We ran ωB97X-D3(BJ) on the gas-phase formation of Mo(OOH)Br3 and HBr from MoBr4 and H2O2 by protonolysis and found that its length of the first reactant's molybdenum–bromine bond undergoing reaction is 2.36 Å, its Mayer bond order in reactant 1 of the Mo–Br bond involved in the reaction is 1.17, its q(Mo) (Hirshfeld, reactant 1) is 0.49 e, its length of the reacting H–O bond in the second reactant is 0.97 Å and its Mayer bond index for the H-O bond that reacts in the second reactant is 0.98. When the insertion reaction MoBr4 + SiH2 → Mo(SiH2Br)Br3 in the gas phase is calculated with ωB97X-D3(BJ), the length of the first reactant's molybdenum–bromine bond undergoing reaction is 2.36 Å, the Mayer bond order in reactant 1 of the Mo–Br bond involved in the reaction is 1.17 and the q(Mo) (Hirshfeld, reactant 1) is 0.49 e.